{"compound": "Au(111) with 3.4 F per nm² on its terrace", "system": "etch step *AuF + *F → AuF2(g) (the Au is an adatom, and takes F from the terrace), 1.16 nm² cell", "method": "r²SCAN+rVV10", "remark": "not checked against measurements", "ΔE_rxn (to adsorbed products) [eV]": -0.65}
{"compound": "Rh(CH2CHCH2)(CO)* → Rh(CH2CHCH2)* + CO* step on MnP-type RhSi(011) (setting b < a < c) with Si termination and 15.2 Si atoms nm⁻² of precoverage", "system": "lateral cell area: 1.58 nm²", "method": "rev-vdW-DF2", "remark": "this method puts whole depositions too far uphill; the surface itself rearranges", "ΔE_rxn (species adsorbed separately) [eV]": -0.06}
{"compound": "the reaction CH2CCH* → CH2C* + CH* on Al/Ru-terminated RuAl(110)", "method": "optB88-vdW//rev-vdW-DF2", "remark": "not checked against measurements", "ΔE_rxn (species adsorbed separately) [eV]": -0.36}
{"compound": "bare GaAs(110)", "system": "etch step *AsH + HBr(g) → Br (on 1 Ga) + *AsH-H (HBr splitting its H-Br bond; once the site has reacted with 1 HBr), 1.35 nm² cell", "method": "rev-vdW-DF2//r²SCAN+rVV10", "remark": "not checked against measurements", "energy of reaction (infinitely separated reactants to product) [eV]": -0.53}
{"compound": "dissociation of adsorbed PtF3 into adsorbed PtF2 and F on Pt(111)", "method": "rev-vdW-DF2", "remark": "this method puts whole depositions too far uphill", "ΔE_rxn (species adsorbed separately) [eV]": 0.32}
{"compound": "hydrogenated amorphous silicon, with 10% H (modelled as H12Si108)", "system": "reaction Si-Si + H2S → Si-SH + H-Si of one molecule with one Si-Si bond, lowest found in a search over such bonds", "method": "PBE0-D3(BJ) on r²SCAN+rVV10 geometries", "remark": "the same calculation in r2SCAN+rVV10 missed its lab check on reaction energies; a learned potential made the glass; some cells of the glass have a lower form; includes a settling of the glass itself", "energy of reaction from the separated gas molecule and glass, negative when energetically favored [eV]": -2.07}
{"compound": "Langmuir–Hinshelwood step Co(tmeda)Cl2* + B* → Co(tmeda)Cl* + BCl* on Co(0001)", "system": "tmeda: tetramethylethylenediamine", "method": "optB88-vdW//rev-vdW-DF2", "remark": "this method puts whole depositions too far uphill; a bond is so stretched that an adsorbate may be little more than its pieces; a pose with a barely broken bond is lower", "ΔE_rxn (species adsorbed separately) [eV]": -0.30}
{"compound": "Ta(CH3O)5(NH3)* decomposition to Ta(CH3O)5* and NH3* over the N-terminated (10-11) facet of epsilon-TaN", "method": "rev-vdW-DF2", "remark": "this method puts whole depositions too far uphill", "ΔE_rxn (species adsorbed separately) [eV]": -1.29}
{"compound": "otherwise clean Si(001)-(2×1) surface whose top layer is Ge", "system": "reaction Ga(C2H5)2* → GaC2H5* + H* + C2H4(g) (β-hydride elimination; the group's β H atom goes to a surface Ge atom that is three or more bonds from its site) at the two atoms of one dimer (Ge-Ga(C2H5)2 and Ge-H), lateral cell size 2.36 nm²", "method": "RPBE//r²SCAN+rVV10", "remark": "not checked against measurements; the surface rearranged as it relaxed", "energy of reaction including desorption of the gaseous product [eV]": 0.27, "ΔE_rxn to the adsorbed products, prior to product desorption [eV]": 0.28, "energy of desorption of the volatile reaction product [eV]": -0.01}
{"compound": "reaction Si2H6* → 2 SiH3* on Si-terminated PtSi(011) (axes b < a < c) precovered with 6.3 Cl per nm²", "system": "lateral cell area: 1.58 nm²", "method": "optB88-vdW//rev-vdW-DF2", "remark": "not checked against measurements; the surface itself rearranges", "ΔE_rxn (species adsorbed separately) [eV]": -0.39}
{"compound": "surface reaction SiH4_ad → SiH3_ad + H_ad on Si-terminated Mo3Si(110) in the presence of 7.4 coadsorbed Br per nm²", "system": "lateral cell area: 1.35 nm²", "method": "r²SCAN+rVV10//rev-vdW-DF2", "remark": "not checked against measurements; the layer rearranges into a higher form than its reference, and a lower one may exist; an adsorbed state may be short-lived", "ΔE_rxn (species adsorbed separately) [eV]": 0.25}
{"compound": "a-TeO2", "system": "reaction Te-O + H2O → Te-OH + H-O of one molecule with one Te-O bond, for one representative 1.86 Å Te–O bond, attacked Te coordinated by 4 O, leaving O by 2 Te, Te–O–Te angle 156°", "method": "r²SCAN on r²SCAN+rVV10 geometries", "remark": "the same calculation in r2SCAN+rVV10 missed its lab check on reaction energies; a learned potential made the glass", "energy of reaction from the separated gas molecule and glass, negative when energetically favored [eV]": 0.43}